crystal & symmetry & case & functional & remark & result & lab value \\
\hline
ScZr$_2$Zn$_6$ & - & (10$\bar{1}$0)-cut slab, approximately 13 Å in thickness, {11-20}-oriented with respect to the parent hexagonal axes & HISS & - & density of electronic states g(E) within roughly 0.2 eV on either side of the Fermi level 0.673 states/eV per atom & - \\
AgNiO2 & - & (001) film, about 7 Å thick (on the ordered crystal's own axes), with Cu for the outermost Ag & DFT-HSE06 & - & density of electronic states g(E) within roughly 0.2 eV on either side of the Fermi level 0.157 states/eV per atom; near-E$_F$ spin polarization 100 %; maximum spin magnetic moment on a single atom 1.351 μB & - \\
GaAlO2 & R-3m & Pb substituting for Al, 14.3% Pb & DFT-PBEsol & - & density of electronic states g(E) within roughly 0.4 eV on either side of the Fermi level 0.106 states/eV per atom & - \\
(110) RhSn$_4$ surface & I4$_1$/acd & film 4.4 angstroms in thickness & r²SCAN+D3(BJ)-ATM & - & density of electronic states g(E) within roughly 0.2 eV on either side of the Fermi level 0.435 states/eV per atom & - \\
La$_9$Ga$_4$ & I4/m & - & BEEF-vdW & doubtful: it includes the strain energy of another functional's geometry & formation enthalpy -0.39 eV per atom & - \\
MgCd$_4$S$_3$Se$_2$ & Cm & Pb substitutional on Cd (site 4 of 4), substituted fraction x = 1/16 & r²SCAN+rVV10 & - & ΔE$_{sub}$ 0.98 eV & - \\
(10$\bar{1}$0) BaY$_3$Ru surface & P6$_3$/mmc & film 13.4 angstroms in thickness & DFT-HSE06 & doubtful: it includes the strain energy of another functional's geometry & surface energy per unit area 0.54 J m⁻² & - \\
Rb$_2$TiF$_5$ & Immm & - & DFT-PBEsol & - & formation enthalpy -3.11 eV per atom & - \\
Co$_3$Ru$_3$Ge$_2$Si & P$\bar{6}$2m & - & HISS & doubtful: the cell isn't fully relaxed & density of electronic states g(E) within roughly 0.4 eV on either side of the Fermi level 0.231 states/eV per atom; near-E$_F$ spin polarization 7.60 %; maximum spin magnetic moment on a single atom 2.191 μB & - \\
(10$\bar{1}$0) Zr$_2$Pd$_4$ZnAl surface & P$\bar{3}$m1 & film 7.4 angstroms in thickness & DFT-HSE06 & doubtful: it includes the strain energy of another functional's geometry & surface energy per unit area 1.96 J m⁻² & - \\
(100) MgAuZn$_2$ surface & I$\bar{4}$m2 & film 10.1 angstroms in thickness & rev-vdW-DF2 & - & calculated energy gap 0.00 eV & - \\
Cu4Zn2Si2S6TeSe & Pm & - & DFT-r2SCAN & doubtful: it includes the strain energy of another functional's geometry & formation enthalpy -0.56 eV per atom & - \\
Hf2S3 & R-3 & (11-20) surface, 9.1 Å film & HISS & doubtful: it includes the strain energy of another functional's geometry & surface energy per unit area 0.85 J m⁻² & - \\
Na$_2$LiCoH$_6$ & P$\bar{3}$m1 & neutral Co-on-Li antisite defect, supercell size: 60 atoms & DFT-HSE06 & - & calculated widest band gap in the vicinity of the Fermi level 2.229 eV; calculated energy gap between occupied and unoccupied states 2.229 eV; cell spin magnetic moment 2 μB; maximum spin magnetic moment on a single atom 1.745 μB & - \\
ordered CdS$_{0.5}$Se$_{0.5}$ & R3m & neutral Cd vacancy defect (site 2 of 8), supercell size: 48 atoms & DFT (LDA) & doubtful & cell spin magnetic moment 0.213 μB; maximum spin magnetic moment on a single atom 0.055 μB & - \\
Li$_3$CuAgO$_4$ & Cm & - & DFT-PBEsol & - & formation enthalpy -1.18 eV per atom & - \\
epsilon-Fe$_5$Al$_8$ & - & - & SCAN & - & density of electronic states g(E) within roughly 0.4 eV on either side of the Fermi level 0.347 states/eV per atom; near-E$_F$ spin polarization -32.41 %; maximum spin magnetic moment on a single atom 2.131 μB & - \\
MoIr2Al & P4/mmm & (110) surface, 6.0 Å film & DFT-HSE06 & doubtful: it includes the strain energy of another functional's geometry & surface energy per unit area 3.16 J m⁻² & - \\
(110) m-ZrO$_2$ surface & - & film 10.9 angstroms in thickness & optB88-vdW & - & CBM depth below vacuum 2.33 eV & ZrO2 (phase not stated): electron affinity 2.4 eV \\
(100) NbVB surface & I4/mmm & film 6.6 angstroms in thickness & DFT-r2SCAN & - & ⟨d$_{NN}$⟩ 2.289 Å; slab thickness between the outermost nuclei 5.202 Å; shortest nearest-neighbor distance 2.172 Å & - \\
thortveitite-type Sc$_2$Ge$_2$O$_7$ & C2/m & Li substitutional on Ge, dopant: Li, 25% & DFT-r2SCAN & - & cell parameter a 6.511 Å; unit-cell edge length b 8.914 Å; lattice parameter c 4.910 Å; average nearest-neighbor distance at the 4-coordinate dopant site 1.935 Å; per-atom volume change ΔV/V$_0$ 1.014 % & - \\
Cs$_2$OsCl$_6$ & Fm$\bar{3}$m & - & MACE-MPA-0 (machine-learned potential) & - & bulk modulus B$_0$ 8 GPa & - \\
Cs$_2$VF$_6$ & Fm$\bar{3}$m & Fe substitutional on vanadium, substituted fraction x = 1/4 & r²SCAN+rVV10 & doubtful: the run may have ended in a false, metastable or unconverged electronic or spin state & ΔE$_{sub}$ 2.95 eV & - \\
BaCaMn$_2$O$_5$ & P4/mmm & Bi substitutional on Ca, substituted fraction x = 1/4 & DFT-r2SCAN & not the ground state & cell parameter a 3.897 Å; lattice parameter c 7.588 Å; average nearest-neighbor distance at the 8-coordinate dopant site 2.473 Å; per-atom volume change ΔV/V$_0$ 2.052 % & - \\
Sr$_2$Ir$_2$Si$_5$Ge & Amm2 & - & DFT-r2SCAN & - & mass per unit volume 6.910 g/cm3; ⟨d$_{NN}$⟩ 2.555 Å; cell parameter a 6.099 Å; unit-cell edge length b 6.069 Å; lattice parameter c 10.03 Å; average distance from Ge to the nearest atom 2.476 Å & - \\
NbSe2Br2 & C2/m & - & r²SCAN+D3(BJ)-ATM & - & formation enthalpy -1.01 eV per atom & - \\
ZrTi$_2$O$_6$ & C2 & neutral O vacancy defect (site 3 of 3), relative to the pure elements, supercell of 36 atoms & DFT-HSE06 & doubtful: it includes the strain energy of another functional's geometry & defect formation enthalpy ΔH$_f$ 6.11 eV & - \\
zirconium titanium ruthenium nitride (Zr2TiRuN4) & P21/m, #11 & (010) facet, 4.8 Å thick & SevenNet-0 (machine-learned potential) & - & surface energy per unit area 1.58 J m⁻² & - \\
(010) SnGe$_4$C surface & Cm & film 7.6 angstroms in thickness & DFT-r2SCAN & - & CBM depth below vacuum 4.34 eV & - \\
ErPd2In & Fm-3m & neutral In-on-Er antisite, 32-atom cell, from the pure elements & PET-OMat-S (machine-learned potential) & - & defect formation enthalpy ΔH$_f$ 1.22 eV & - \\
Ta$_6$Ru$_5$Rh & - & (100)-cut slab, ~12 Å slab cut parallel to the {110} planes of the tetragonal parent structure & HSE03 & - & calculated energy gap 0.00 eV & - \\
(100) LaCuO$_3$ surface & Pbcm & film 8.0 angstroms in thickness & DFT-r2SCAN & - & surface energy per unit area 0.87 J m⁻² & - \\